intermetallic ScIr₂Sn₂ in No. 59 | DFT-r2SCAN | Im ε_inter at ħω = 0.5 eV 24 | Im ε_inter at ħω = 0.75 eV 25 | Im ε_inter at ħω = 1 eV 21 | Im ε_inter at ħω = 1.25 eV 21 | Im ε_inter at ħω = 1.5 eV 21 | Im ε_inter at ħω = 2 eV 17